DFT results

HSE predicts that tetragonal CaCdGe in P4/nmm, #129 has an elastic constant C33 of 97.24 GPa, an elastic constant C44 of 33.34 GPa, a Poisson's ratio (Hill average) of 0.241, a longitudinal speed of sound in a polycrystal of 4.263 km/s, a transverse speed of sound in a polycrystal of 2.489 km/s and an elastic Debye temperature of 284.7 K.

r²SCAN predicts that tetragonal ordered ZnGe0.5Si0.5N2 in I-4, #82 has a formation energy of -0.64 eV/atom.

GGA-PBEsol gives BeCuAgGeS4 in I-4 a volume of 18.0 Å³/atom.

GGA-PBEsol gives monoclinic NbMo3Al4 in Pm, #6 an elastic Debye temperature of 407.3 K.

PBEsol+D3(BJ) predicts that rhombohedral ordered Cs0.5RbNa1.5P in R-3m, #166 (remark: doubtful) has a hole mass (harmonic mean over directions) of 1.542 m_e.

HSE predicts that cubic MgNi3S4 in P-43m, #215 has a formation energy of -0.22 eV/atom.

SCAN gives monoclinic Li2ThSnSe4 in P2/m, #10 (remark: doubtful) a hole mass (harmonic mean over directions) of 0.570 m_e.

optB88-vdW predicts that tetragonal Pb2TaO4 in I4/mmm, #139 (under 2 GPa) has a lowest optical phonon at the zone centre (negative if imaginary) of 53.81 cm⁻¹.